Simulation summary

| formula | symmetry | functional | remark | average electron effective mass [m_e] |
|---|---|---|---|---|
| Pb2HfTiO6 | #87 | DFT (PBEsol) | doubtful | 0.81 |
| HfGeSi2O8 | #21 | DFT (r2SCAN) | - | 0.60 |
| Cd5ZnSe3Te3 | #8 | AM05 | - | 0.06 |
| LiAgI2O6 | P3 | DFT (PBE) | - | 1.19 |